Simulation summary

When the Be–vacancy complex (BeGa–VO) in β-Ga2O3 (charge +1, on the O site with 3 Ga at 1.84 to 1.94 Å and the Ga site with 4 O at 1.84 to 1.87 Å, atom: Ga with 5 O at 1.89 to 2.02 Å, 2.2 Å from the defect) is calculated with r²SCAN, the Bader charge of Ga (ground state) is 1.94 e and the change in the Bader charge of Ga (from the perfect crystal) is -0.06 e. When a Pt interstitial (Pt_i) in ZB GaAs (net charge 0 e) is calculated with r²SCAN, the Bader charge of Ga (mean over 3 atoms 2.5 Å from the defect's centre) is 0.68 e, the Bader charge of As (mean over 3 atoms 2.5 Å from the defect's centre) is -0.57 e, the Bader charge of As (one atom 3.6 Å from the defect's centre) is -0.65 e, the Bader charge of Ga (one atom 3.6 Å from the defect's centre) is 0.68 e, the Bader charge of Ga (mean over 3 atoms 3.7 Å from the defect's centre) is 0.67 e and the Bader charge of As (mean over 3 atoms 3.7 Å from the defect's centre) is -0.65 e.